Calculated properties

V$_{2}$Fe$_{3}$Al, slab cut parallel to the (101) plane, film thickness ~11 Å, {310}-oriented with respect to the parent cubic axes, Cu in place of the outermost Fe; DFT-r2SCAN (remark: doubtful: the cell isn't fully relaxed); density of states within about 0.2 eV of the Fermi energy 0.728 states/eV per atom; spin polarization ratio near the Fermi energy 5.64 %; maximum local spin moment 2.690 Bohr magnetons
ZnIn$_{5}$Ga$_{4}$ (space group C2/m), (100)-oriented surface, thickness t = 8.4 Å; r2SCAN+D3(BJ)-ATM (remark: doubtful); density of states within about 0.2 eV of the Fermi energy 0.458 states/eV per atom
Nb$_{3}$Ni$_{2}$ (space group I4/mmm), (110)-oriented surface, thickness t = 6.8 Å; AM05; density of states within about 0.2 eV of the Fermi energy 1.242 states/eV per atom
La$_{2}$NiCu$_{3}$Si$_{4}$ (space group P-4m2); DFT-PBEsol; density of states within about 0.4 eV of the Fermi energy 0.371 states/eV per atom